First-principles data

Ca3Sc8In3S16 (112) surface (space group C2/m) by r2SCAN+rVV10 (remark: perhaps lowered by a distortion) -> surface energy 0.59 J/m2
CoGaAl2O6 (100) surface (space group Pc), spin polarisation off by r2SCAN -> surface energy 1.66 J/m2
PdAlTe2 (110) surface (space group I-42d) by r2SCAN+rVV10 -> surface energy 0.23 J/m2
thorium diphosphate (10-1) surface (space group P2_1) by r2SCAN -> surface energy 0.66 J/m2
Mg8MoSn7Sb16 (102) surface (space group P-4) by r2SCAN+rVV10 (remark: may be polar) -> surface energy 0.64 J/m2
Zr5Al3C (10-11) surface (space group P6_3/mcm) by r2SCAN -> surface energy 1.96 J/m2
GeSi7 (10-17) surface (space group R-3m) by r2SCAN -> surface energy 1.44 J/m2
Mn3FeCo4 (100) surface (space group P4/mmm) by r2SCAN -> surface energy 2.41 J/m2
Ta4C3 (0001) surface (space group R3m) by r2SCAN -> surface energy 2.81 J/m2
Li12Al13O26 (11-23) surface (space group R-3) by r2SCAN -> surface energy 1.40 J/m2
LiYMgN2 (space group P3m1), (0001) surface by r2SCAN (remark: may be polar) -> surface energy 1.29 J/m2
KNaGe2O5 (001) surface (space group P2_1/c) by r2SCAN -> surface energy 0.32 J/m2
Ta3Co2Si (331) surface (space group Fd-3m) by r2SCAN -> surface energy 2.91 J/m2
NaCa3Mn6O16 (100) surface (space group Cm) by r2SCAN -> surface energy 1.00 J/m2
BaPd2Sn (space group Pnma), (011) surface by r2SCAN -> surface energy 0.74 J/m2
Ni2GaSi3 (112) surface (space group P-4m2), spin polarisation off by r2SCAN -> surface energy 1.47 J/m2
CuBe3AlO5 (space group R3m), (10-11) surface by r2SCAN (remark: may be polar) -> surface energy 1.55 J/m2
antimony selenide bromide (102) surface (space group P2_1/m) by r2SCAN+D4 -> surface energy 0.19 J/m2
Sr3Ga3Ge2SbO14 (21-31) surface (space group P321) by r2SCAN (remark: may be polar) -> surface energy 1.26 J/m2
Ag2In2Te3S (110) surface (space group C2) by r2SCAN+rVV10 -> surface energy 0.40 J/m2
Sm3Ni3Sb4 (211) surface (space group I-43d), spin polarisation off by r2SCAN -> surface energy 1.07 J/m2
scheelite-type zirconium orthogermanate (001) surface by r2SCAN -> surface energy 1.14 J/m2
Li4NiHfO6 (110) surface (space group C2), spin polarisation off by r2SCAN (remark: may be polar) -> surface energy 1.25 J/m2
Sc15N17 (111) surface (space group P4/mmm) by r2SCAN+rVV10 -> surface energy 1.48 J/m2
PbGe51 (space group R3), (11-23) surface by r2SCAN (remark: may be polar) -> surface energy 1.15 J/m2
chalcopyrite magnesium silicon arsenide (103) surface by r2SCAN -> surface energy 0.86 J/m2
BaPtSi (space group P213), (100) surface by r2SCAN -> surface energy 1.05 J/m2
ZrCu4Cd (211) surface (space group F-43m) by r2SCAN -> surface energy 1.83 J/m2
Mg2MoO5 (101) surface (space group C2/m) by r2SCAN -> surface energy 0.54 J/m2
Pd5B2 (11-1) surface (space group C2/c) by r2SCAN -> surface energy 1.62 J/m2
LiAlC (101) surface (space group P4/nmm) by r2SCAN (remark: perhaps lowered by a distortion) -> surface energy 1.07 J/m2
Cs2GeSe3 (11-1) surface (space group C2/m) by r2SCAN -> surface energy 0.13 J/m2